DFT results

Formula; Space group; Case; Functional; Calculated band gap [eV]
TiSe; Pnma; (110) surface, 7.5 Å film; DFT-LDA; 0.00
Ga2Rh3S2; R-3m, No. 166; -; rev-vdW-DF2; 0.00
AlPd2Sc4; R-3m, No. 166; -; r²SCAN+rVV10; 0.00
(010) NbW surface; Cmmm, No. 65; slab thickness = 9.1 Å; HSE06 hybrid DFT; 0.00